DFT results

With DFT (r2SCAN), we obtain for orthorhombic Hf₂CuSi₃ [Pmmn] (nonmagnetic calculation) a theoretical density of 8.71 g/cc, a cohesive energy per atom of 5.49 eV atom⁻¹ and an electronic DOS g(EF) of 0.383 per eV per atom.
Calculations on orthorhombic Ba₃P₄ [Fdd2] with the RPA on formation and cohesion (on r²SCAN's orbitals) yield a RPA-calculated E_form of -1.12 eV atom⁻¹ and a cohesive energy E_coh from ACFDT-RPA of 3.80 eV atom⁻¹.
With DFT (r2SCAN), we obtain for orthorhombic VCoB [Pnma] an incompressibility of 284 GPa.
Calculations on cubic Mn₃CuC [Pm3̄m] with DFT (r2SCAN) yield a maximum local magnetic moment of 3.10 μB, a magnetic polarization J of 0.00 T, a Fermi-level spin polarization magnitude of 0.00 % and a ferromagnetic stabilization energy relative to the lowest competing magnetic order of -5 meV per magnetic atom.
With DFT (r2SCAN), we obtain for cubic Cr₄CH₃ [Pm3̄m] an E_f of -0.04 eV atom⁻¹.
With r²SCAN+rVV10, we obtain for tetragonal NiCoSnS₄ [P4₁22] (nonmagnetic calculation) an E_f of -0.38 eV atom⁻¹.
With DFT (r2SCAN), we obtain for orthorhombic LaScHfO₅ [P2₁2₁2₁] an E_f of -3.71 eV atom⁻¹.
With r²SCAN+DMFT at 600 K with a fixed double counting, paramagnetic, we obtain for trigonal RhGe₄ [P3₁21] a DMFT gap in the paramagnetic phase of 0.0 eV, a DMFT mass enhancement of 1.02, a γ per formula unit (DMFT) of 3.1 mJ/(mol K²), a max. local √⟨m_z²⟩ (DMFT) of 1.20 μB and a maximum persistent local magnetic moment along one axis in the paramagnetic state (DMFT) of 0.02 μB. Measurements on RhGe4 (P3121) find a band gap of 0 eV (hexagonal, a metal, no gap).
Calculations on Ga2TeS [P63mc] with r²SCAN+rVV10 yield a theoretical density of 4.78 g/cc, an energy above the lowest-energy combination of other phases of 81 meV per atom and a cohesive energy per atom of 3.41 eV atom⁻¹.
With r²SCAN+rVV10, we obtain for monoclinic Re₂RuZn₂P₃ [P2/m] a theoretical band-gap energy of 0.00 eV.
Calculations on chalcopyrite ZnGeSb2 [I-42d] with r²SCAN+rVV10 yield an E_f of -0.03 eV atom⁻¹.
With r²SCAN+rVV10, we obtain for tetragonal NbBi₄ [P4/mcc] a mean atomic volume of 29.9 Å³/atom.